According to transition-state theory on rev-vdW-DF2//r²SCAN+rVV10, the reaction O-H* + MoCl5 → O-MoCl4* + HCl at a full inhibitor layer of (dimethylamino)trimethylsilane (bound by SiMe3(NMe2) + H* → SiC3H9* + C2H7N; 0.7 per nm²) on methylated amorphous SiO2 with 2.8 Si-CH3/nm² and 1.4 OH/nm² (model of SiOCH) (in-plane cell area 1.45 nm², pressure of the gas 10 Pa) (remark: not checked against measurements; one patch of a glass that a learned potential made; the slab may have a lower form; with estimated vibrations) has a lg(r_net / s⁻¹) per site, competing pathways excluded, T = 250 °C of -16.2, a lg(r_net / s⁻¹) per site, competing pathways excluded, T = 400 °C of -12.8 and a lg(r_net / s⁻¹) per site, competing pathways excluded, T = 550 °C of -10.6.